First-principles data

## Pt₂Ni₃Co₃ (R3̄m)
PBE results
net magnetic moment μ: 1.04 Bohr magnetons per atom

## CsPbCl₃ (cesium lead chloride) (C2/c)
HSE06 results
calculated Eg: 4.69 eV

## RhFeSe₄ (P2₁/c)
r2SCAN results
crystal density: 7.14 g/cm^3
cohesion energy: 3.74 eV per atom
density of states at the Fermi level: 0.25 per eV per atom

## TcMnSr₂O₆ (R3̄)
r2SCAN results
crystal density: 6.06 g/cm^3
energy above the lowest-energy combination of other phases: 22 meV per atom
cohesion energy: 5.52 eV per atom
density of states at the Fermi level: 0.15 per eV per atom

## GaLaCs₂Br₆ (R3̄)
r2SCAN results
calculated Eg: 3.40 eV

## TcAl₄ZnS₈ (Pmn2₁)
r2SCAN+rVV10 results
crystal density: 3.53 g/cm^3
energy above the lowest-energy combination of other phases: 59 meV per atom
cohesion energy: 4.50 eV per atom

## BeSbF₅ (P1)
r2SCAN+rVV10 results
heat of formation: -2.92 eV per atom

## K2PdBr5 (C2/m)
HSE06 results
calculated Eg: 0.93 eV

## InNaS₂ (Cm)
HSE06 results
calculated smallest direct gap: 1.61 eV

## cubic perovskite VRbF₃
r2SCAN+rVV10 results
crystal density: 4.47 g/cm^3
energy above the lowest-energy combination of other phases: -29 meV per atom
cohesion energy: 4.82 eV per atom

## PdF4 (Fdd2)
r2SCAN+rVV10 results
crystal density: 5.03 g/cm^3
energy above the lowest-energy combination of other phases: -106 meV per atom
cohesion energy: 2.99 eV per atom

## RuDyB₂ (Pnma)
PBE results
heat of formation: -0.60 eV per atom

## InBiBa₂Se₅ (Cmc2₁)
G0W0 with spin-orbit coupling results
calculated Eg: 1.97 eV
experimental value: band gap = 1.4 eV

## RbKPb2S3 (Cc)
r2SCAN+rVV10 results
heat of formation: -0.95 eV per atom

## AlMg₂BiS₅ (P3m1)
r2SCAN results
heat of formation: -1.18 eV per atom

## Mg2Cd3S5 (R3m)
r2SCAN results
heat of formation: -1.15 eV per atom

## CaLi (Pm3̄m)
PBE results
net magnetic moment μ: 0.00 Bohr magnetons per atom

## N₂S₅O₇ (P1)
r2SCAN+D4 results
crystal density: 2.11 g/cm^3
energy above the lowest-energy combination of other phases: 240 meV per atom

## V2P (Pnma)
PBEsol+DMFT at 600 K with a fixed double counting results
smaller of the magnetic-ion shares of the valence and conduction band edge states in DMFT, taken as 0 when no gap exists or a wide band sets it: 0.0 %

## InIr₂Y (Fm3̄m)
r2SCAN results
shear modulus: 68 GPa
E-modulus: 180 GPa

## MnCuNaTe₂ (P3m1)
r2SCAN+rVV10 results
maximum local magnetic moment: 4.19 Bohr magnetons
saturation magnetization: 0.00 T
E(lowest non-FM order) − E(FM): -86 meV per magnetic atom

## Tc₃LaSi₂ (P6/mmm)
r2SCAN results
bulk modulus K: 167 GPa

## YbTlCl₃ (Pnma)
r2SCAN+rVV10 results
heat of formation: -2.12 eV per atom

## K5Mo11O31 (Pm)
r2SCAN+U results
crystal density: 4.85 g/cm^3
density of states at the Fermi level: 0.09 per eV per atom